First-principles data

Q: What does RPBE give for F at the Mo/β-Si3N4 coincidence phase boundary, (110) plane of Mo against (0001) plane of β-Si3N4 (one impurity atom per 1.05 nm², near-coincidence match of 15:2 surface cells, in-plane rotation 19.5°, misfit accommodated by straining Si3N4 3.6% and 1.5%) (remark: the same calculation in r2SCAN missed its lab check; an idealized interface, with no sites tried inside the Si3N4; a lower, rearranged form isn't counted; the fracture surfaces are metastable)?
A: The ΔW_sep per solute atom (Rice-Wang), solute on the Mo fracture surface, negative for embrittlement is -0.96 eV.

Task: estimate the rev-vdW-DF2 result for the band of the O-H stretch of OH bonded to Hf and Si (one mode per cell) at the reacting site before the step Hf-O-H* + SiH3(NiPr2) → Hf-O-SiH3* + HNiPr2 (earlier: HfCl4 binds at O-H and loses Cl as HCl, then H2O replaces the grafted group's Cl with OH, releasing HCl (three times)) on α-cristobalite SiO2(101) slab bearing 4.9 single silanols (≡Si-OH) per square nanometer of surface (cell area 1.6 nm²) (remark: not checked against measurements).
Answer: absolute IR intensity A per cell (E-field perpendicular to the surface) 14 km/mol

Q: What does r2SCAN-D4//ωB97X-D3(BJ) give for the vapor-phase abstraction reaction of WOF4 with hydrogen atoms producing WOF3 and HF (remark: the same calculation in ωB97M-V missed its lab check on transition metals' reaction enthalpies; strong spin-orbit coupling is left out)?
A: The ΔHr(T = 298 K) is 0.7 kJ mol⁻¹.

Task: estimate the transition-state theory on ωB97M-V//PBE0-D3(BJ) with Lindemann falloff result for the gas-phase reaction Al(CH3CH(CH2)CH3)2(CH3O) → Al(CH3CH(CH2)CH3)(CH3O)(CH3) + CH3CHCH2 (remark: this method missed its lab check on main-group rates).
Answer: log10 of the rate constant in s⁻¹ at 300 °C in 100 Pa of N2 -1.9

Q: What does r2SCAN give for CaF2 (space group Fm-3m) (fluorite-type structure, in shear on (001) along [100], other stresses relaxed) (remark: past the first instability in r2SCAN)?
A: The bond distance r_Ca–F (bond with the largest elongation, shear strain 45.5%) is 2.783 Å and the bond distance r_Ca–F (bond with the largest elongation, shear strain 49%) is 2.830 Å.

Q: What does PBE0-D3(BJ)//ωB97X-D3(BJ) give for the dissociative attachment process e + GeH2Cl → H⁻ + GeHCl in the gas phase (remark: not checked against measurements)?
A: The thermochemical reaction threshold ΔE(0 K) is 1.33 eV.

Q: What does r2SCAN ΔSCF give for Ta on Sn's site next to Zn on Sn's site in rutile SnO2 (space group P42/mnm) (charge -1, atom: O with 1 Ta at 1.88 Å, 1 Sn at 2.04 Å and 1 Zn at 2.30 Å, 1.9 Å from the defect) (remark: such values missed their lab check)?
A: The ΔEB(O 1s) relative to the perfect crystal is -0.54 eV, the initial-state O 1s binding-energy shift with respect to the pristine crystal is -0.39 eV and the core-hole screening component of the oxygen 1s XPS chemical shift vs. the defect-free crystal is -0.15 eV.

Q: What does r2SCAN give for a Cu_Si center in 3C-silicon carbide (space group F-43m, cubic) (lowest formation energy configuration for each q) (remark: not checked against measurements)?
A: The triply degenerate eigenvalue of the elastic dipole tensor (q = 0, > 0 for dilatation of the crystal) is 4.3 eV.

Q: What does r2SCAN give for cubic aluminum (space group Fm-3m, cubic) ((110) biaxial tension, equal in-plane strains, zero out-of-plane normal stress)?
A: The strain along the plane normal under 0.8% biaxial strain is -0.6 %, the strain along the plane normal under 2% biaxial strain is -1.5 %, the strain along the plane normal under 4% biaxial strain is -2.7 %, the strain along the plane normal under 6% biaxial strain is -3.7 %, the strain along the plane normal under 8% biaxial strain is -4.6 % and the strain along the plane normal under 10% biaxial strain is -5.3 %.

Task: estimate the r2SCAN+rVV10 result for the 180° domain wall on (11-20) in wurtzite ZnO (the armchair inversion boundary, at +1% biaxial strain across the polar axis) (remark: not checked against measurements; small changes of the gap are unreliable).
Answer: calculated E_gap (of a single domain, on the supercell's k-mesh) 1.22 eV, calculated E_gap (with the walls, on the supercell's k-mesh) 1.22 eV, valence band maximum referenced to the monodomain VBM 0.03 eV and CBM relative to the single-domain CBM 0.02 eV

Task: estimate the RPBE//r2SCAN+rVV10 result for an inhibitor layer of isopropanol (bound by iPrOH → C3H7O* + ½ H2) on bare Mo(110) slab (1.54 nm² supercell) (remark: r2SCAN+rVV10 missed its lab check on layers' densities and losses; the full layer's count is a toss-up).
Answer: number of molecules per unit area at saturation (until sites run out or further molecules gain over 1.3 eV less than the first) 3.9 molecules per nm²

Q: What does RPBE + a wind-force scattering model give for the vacancy-mediated jump of one Ir solute atom into an adjacent vacant Ru site in hexagonal ruthenium (space group P63/mmc, hexagonal) (migration path of 2.64 Å, initial-to-final site vector (0.33, 0.67, 0.5) in crystal coordinates) (remark: the same calculation in r2SCAN missed its lab check; its sign is often wrong in transition metals)?
A: The electron-wind parameter K = ρZ_wind for I ∥ jump vector, counted negative when the wind drives the atom along the electron flow is 98 uOhm cm.

Task: estimate the r2SCAN+SOC result for tetragonal SnNi2Zr2 (space group P42/mnm, tetragonal) (cell and coordinates from the r²SCAN meta-GGA).
Answer: resistivity–mean free path product for transport along a, constant-λ approximation 31.4 ×10⁻¹⁶ Ω m², ρ₀λ product along c (constant mean free path approximation) 18.5 ×10⁻¹⁶ Ω m² and ρλ product (constant mean free path, from the direction-averaged conductivity) 25.5 ×10⁻¹⁶ Ω m²

Task: estimate the LAK on r2SCAN geometries result for a Zn atom (bonded to 4 O; 2.46 Å from the defect) at interstitial H (charge -1; as H on metal; nearest metals Ga at 1.5 Å, In at 2.3 Å, Zn at 2.5 Å, Zn at 2.5 Å and Zn at 3.1 Å) in non-crystalline In–Ga–Zn oxide with [In]:[Ga]:[Zn] = 1:1:4 (remark: such values missed their lab check; a learned potential made the glass; usually not the lowest form at this charge; includes a lasting rearrangement of the glass).
Answer: C_Q(⁶⁷Zn) 28.1 MHz

Q: What does ωB97M-V/SMD//B3LYP-D4 give for the aqueous cleavage of the Si-Si bond of SiH2(OH)-SiH2BH3⁻ (a cluster model of boron-doped silicon) by water (3 further explicit waters, in pure water, direct path with no adduct) (remark: this method missed its lab check)?
A: The reactant-complex free energy at 25 °C, referenced to the free reactants is 17.5 kJ mol⁻¹, the free energy of activation (ΔG‡) measured from the separate reactants for Si-Si bond rupture accompanied by Si-O bond formation and 4 hydrogen transfers at 25 °C is 176.7 kJ mol⁻¹ and the ΔGPC relative to isolated reactants (T = 25 °C) is -92.8 kJ mol⁻¹.

Task: estimate the HSE06-D3(BJ)//r2SCAN+rVV10 result for the reaction Zn(CH3)2(g) → ZnCH3* + CH3* (dissociative adsorption; ZnCH3 goes to the P atom and CH3 to the In atom) at two bonded surface atoms (bare In and bare P) on unpassivated clean InP(110) surface (1.47 nm² surface cell) (remark: r2SCAN+rVV10 missed its lab check on barriers).
Answer: Ea (relative to the adsorbed state) 0.42 eV, TS energy vs. separated reactants -0.63 eV, ΔE‡_rev 0.85 eV and overall energy barrier (largest rise from any state to a later one) 0.42 eV